Simulation summary

At the r²SCAN level, Ga3Ta2Sc4C3 (space group C2/c) shows an occupied Ga 4p band center relative to the Fermi level of -2.35 eV, a per-atom electron population of the occupied C(2p) states of 3.4 and an occupied C 2p band center relative to the Fermi level of -3.23 eV.

According to r2SCAN+rVV10, CuInSe2 (space group P-4m2) has an occupied Se 4p band center relative to the Fermi level of -3.75 eV.

According to r²SCAN, MgCu2SbS4 (space group I-42m) has an occupied S 3p band center relative to the Fermi level of -4.05 eV.

According to r2SCAN+rVV10, SrSbAs (space group P21/m) has an occupied As 4p band center relative to the Fermi level of -2.23 eV.

At the r2SCAN+rVV10 level, La2GeSb (space group Cmcm) shows an occupied Ge 4p band center relative to the Fermi level of -2.13 eV, a per-atom electron population of the occupied Sb(5s) states of 1.5, an occupied Sb 5s band center relative to the Fermi level of -8.87 eV, a per-atom electron population of the occupied Sb(5p) states of 3.6 and an occupied Sb 5p band center relative to the Fermi level of -2.09 eV.

According to r2SCAN+rVV10, SnZnAg2Te3S (space group Cm) has an occupied S 3p band center relative to the Fermi level of -3.91 eV.

According to r2SCAN+rVV10, La3Bi2Se (space group P-3m1) has an occupied Bi 6p band center relative to the Fermi level of -2.15 eV, a per-atom electron population of the occupied Se(4p) states of 4.5 and an occupied Se 4p band center relative to the Fermi level of -4.30 eV.

At the r2SCAN+rVV10 level, La8GeSe3S4 (space group R-3m) shows an occupied Ge 4p band center relative to the Fermi level of -1.60 eV, a per-atom electron population of the occupied Se(4p) states of 4.5, an occupied Se 4p band center relative to the Fermi level of -4.23 eV, a per-atom electron population of the occupied S(3p) states of 4.5 and an occupied S 3p band center relative to the Fermi level of -4.64 eV.